Calculated properties

compound & space group & system & method & result & observed \\
\hline
cubic perovskite barium ruthenate & - & - & phonons alone in PBEsol, with the spins held in order, at 300 K & electron-phonon resistivity ρ$_e$-ph at T = 300 K 28.73 uOhm cm; phonon-limited electron mean free path at 300 K 4.6 nm & BaRuO3 (perovskite): resistivity = 1800 μΩ cm (300 K) \\
Hf$_2$B$_2$N & #166 & spin-orbit: if heavy & the Boltzmann equation for a metal (on r2SCAN's electron-phonon coupling, with PBEsol's spin-orbit correction) & electron-phonon resistivity ρ$_e$-ph at T = 300 K 10.92 uOhm cm; r2SCAN electron-phonon resistivity at 300 K in the lowest-resistivity direction, including any SOC correction 10.76 uOhm cm; resistivity anisotropy ρ$_{max}$/ρ$_{min}$ (r2SCAN, with any spin-orbit correction) 1.05; electron MFP at 300 K (r²SCAN, incl. SOC correction if any) 11.7 nm; electron Drude lifetime τ$_D$ at T = 300 K from r2SCAN, with spin–orbit correction if any 12.0 fs; electrical resistivity of a square nanowire 8 nm wide at 300 K (r2SCAN, with any SOC correction) 26.2 uOhm cm & - \\
ZrNbAl$_6$ & #123 & spin-orbit: if heavy & phonons alone in r2SCAN, at 300 K & electron-phonon resistivity ρ$_e$-ph at T = 300 K 17.80 uOhm cm; electron MFP at 300 K (r²SCAN, incl. SOC correction if any) 17.5 nm & - \\
Cr$_9$C$_7$N$_2$ & #187 & spin-orbit: if heavy & phonons alone in r2SCAN, at 300 K & electron-phonon resistivity ρ$_e$-ph at T = 300 K 8.28 uOhm cm; electron MFP at 300 K (r²SCAN, incl. SOC correction if any) 22.9 nm & - \\